Computed values

We ran PBE on ordered InP₀.₅Sb₀.₅ (Cm) (remark: doubtful: it includes the strain energy of another functional's geometry) and found that its energy of formation is 0.09 eV per atom.
We ran LDA on CdSn3O4 (P4mm) and found that its energy of formation is -1.33 eV per atom.
When ordered In₀.₇₅Ga₀.₂₅N (P-43m) is calculated with MACE-MPA-0+D3(BJ) (machine-learned potential), the energy of formation is -0.15 eV per atom.
When In4Ga2PSb5 (P3m1) is calculated with vdW-DF-C09, the energy of formation is -0.05 eV per atom.
When YCr₄Ni₃O₁₂ (Im-3) is calculated with PBE+U, the energy of formation is -2.02 eV per atom.
We ran PET-MAD-S 1.6 (machine-learned potential) on Li₂GeWTe₆ (R3) and found that its energy of formation is -0.23 eV per atom.
When ordered In₀.₅Ga₀.₅N (P-6m2) is calculated with PET-OMAD-S (machine-learned potential), the energy of formation is -0.01 eV per atom.
We ran MACE-MPA-0 (machine-learned potential) on YAlTaNbO8 (P2) and found that its energy of formation is -3.11 eV per atom.
We ran LDA on CuGaO₂ (copper(I) gallium oxide) (Cmc2₁) (remark: doubtful: it includes the strain energy of another functional's geometry) and found that its energy of formation is -1.24 eV per atom.
When monoclinic KO₃Cl is calculated with PBE (remark: doubtful: it includes the strain energy of another functional's geometry), the energy of formation is -0.73 eV per atom. Experimentally, it has a formation enthalpy of -391 kJ/mol, or -0.81 eV/atom (298 K).
When Cd4STe3 (Pmm2) is calculated with LDA (remark: doubtful: it includes the strain energy of another functional's geometry), the energy of formation is -0.40 eV per atom.
When YAlGe (Cmcm) is calculated with WC (remark: doubtful: it includes the strain energy of another functional's geometry), the energy of formation is -0.73 eV per atom.
We ran PBE on rhombohedral caesium lead fluoride and found that its energy of formation is -2.53 eV per atom.
When In3Ga2AlAs6 (Cm) is calculated with rVV10 (remark: doubtful: it includes the strain energy of another functional's geometry), the energy of formation is -0.25 eV per atom.
We ran SevenNet-l3i5 (machine-learned potential) on LiNbOH3 (P-1) and found that its energy of formation is -0.63 eV per atom.
We ran MACE-MPA-0 (machine-learned potential) on FePdNiPt (P4/mmm) and found that its energy of formation is -0.11 eV per atom.